Calculated properties

1. K₂SrOsO₆ (space group I4/m, no. 87): r2SCAN ⟨V_Bader⟩(K) 19.0 Å3, ⟨V_Bader⟩(Sr) 16.4 Å3, ⟨V_Bader⟩(Os) 8.7 Å3, ⟨V_Bader⟩(O) 15.4 Å3
2. NaRaTaSe₄ (space group P2₁/m, no. 11): r2SCAN+rVV10 ⟨V_Bader⟩(Na) 10.5 Å3, ⟨V_Bader⟩(Ra) 32.1 Å3, ⟨V_Bader⟩(Ta) 15.8 Å3, ⟨V_Bader⟩(Se) 39.6 Å3
3. Y2Mo4Ga3C3 (space group C2/c): r2SCAN ⟨V_Bader⟩(Y) 14.4 Å3, ⟨V_Bader⟩(Mo) 14.6 Å3, ⟨V_Bader⟩(Ga) 19.3 Å3, ⟨V_Bader⟩(C) 10.9 Å3
4. Na₂Y₂B₂TeO₁₀ (space group P2₁/c, no. 14): r2SCAN ⟨V_Bader⟩(Na) 8.8 Å3, ⟨V_Bader⟩(Y) 12.3 Å3, ⟨V_Bader⟩(B) 1.5 Å3, ⟨V_Bader⟩(Te) 8.4 Å3, ⟨V_Bader⟩(O) 15.1 Å3